When a neutral cobalt vacancy defect (site 3 of 3) in intermetallic FeCo$_{5}$Ni$_{12}$ (Cmmm, No. 65) (36-atom simulation cell) is calculated with BEEF-vdW, the density of electronic states g(E) within roughly 0.4 eV on either side of the Fermi level is 1.117 states/eV per atom, the spin polarisation near the Fermi level is -66.20 %, the total magnetic moment per cell is 35.61 μB and the largest local spin magnetic moment μ$_{spin}$ is 2.771 μB. When a carbon atom occupying a nitrogen lattice site in hafnium zirconium nitride Hf$_{5}$Zr$_{2}$N$_{2}$ (C2/m, No. 12) (1 out of 8) is calculated with r2SCAN, the a-axis length is 10.26 Å, the cell length b is 4.459 Å, the lattice parameter c is 7.261 Å, the average distance from the dopant site to its 6 nearest neighbors is 2.264 Å and the relative change in volume per atom is 0.505 %. When the hafnium cobalt germanide HfCoGe (Pnma, No. 62) is calculated with HSE06, the density of electronic states g(E) within roughly 0.4 eV on either side of the Fermi level is 0.493 states/eV per atom. When a nanosheet of calcium iodide (CaI$_{2}$) (R$\bar{3}$m, No. 166) (2-layer-thick film) is calculated with HSEsol, the valence band maximum below the vacuum level is 7.44 eV. When intermetallic La$_{5}$Au (P4/mmm, No. 123) is calculated with PBEsol, the density of electronic states g(E) within roughly 0.4 eV on either side of the Fermi level is 1.332 states/eV per atom. We ran r2SCAN on a cobalt atom occupying a platinum lattice site (site 3 of 4) in titanium platinum palladium silicide TiPt$_{4}$Pd$_{3}$Si$_{8}$ (Pm, No. 6) (1 out of 8) and found that its density of electronic states g(E) within roughly 0.4 eV on either side of the Fermi level is 0.362 states/eV per atom. We ran PBEsol on the silver cadmium indium sulfide AgCdInS$_{3}$ (Cm, No. 8) and found that its bulk modulus B$_{0}$ is 62 GPa. We ran evGW0@r2SCAN on In3BiSb2S6 (Cm) and found that its calculated VBM–CBM gap is 0.85 eV. When a mercury atom occupying a silver lattice site (site 2 of 3) in intermetallic Ni$_{2}$AgIn (P$\bar{6}$m2, No. 187) (1 out of 9) is calculated with r2SCAN+SOC, the density of electronic states g(E) within roughly 0.4 eV on either side of the Fermi level is 0.895 states/eV per atom. When an oxygen atom occupying a nitrogen lattice site (next to 2 Ru) in lanthanum ruthenium nitride La$_{2}$RuN$_{3}$ (Immm, No. 71) (1 out of 15) is calculated with PBEsol, the density of electronic states g(E) within roughly 0.4 eV on either side of the Fermi level is 0.627 states/eV per atom. We ran r2SCAN on the (110) intermetallic AgInSn$_{3}$ surface (C2/m, No. 12) (film thickness 12.7 Å) and found that its surface energy is 0.41 J/m^2. We ran r2SCAN+D4+SOC on the (001) surface of rubidium gold cadmium sulfide RbAuCdS$_{2}$ (Pcca, No. 54) (film thickness 3.5 Å) (remark: doubtful: it includes the strain energy of another functional's geometry) and found that its surface energy is 0.37 J/m^2.